Calculated properties

titanium nitride (TiN) (space group Fm-3m), (100) cleavage through a layer of substitutional P on N sites, 2.79 P/nm² (1 per 4 in-plane primitive cells), charge-neutral cell, cleaved between planes 2.12 Å apart, Ti and N in the outermost layer of both faces | PBEsol on rescaled r2SCAN geometries (remark: not checked against measurements) | W_sep(with P) − W_sep(pure) per P atom for rigid cleavage -1.12 eV | critical stress σc for rigid cleavage, estimated at the r²SCAN peak-stress opening 29.0 GPa | relative change in cohesive strength vs. the pure crystal (estimated at the r2SCAN peak-stress separation) -13.6 %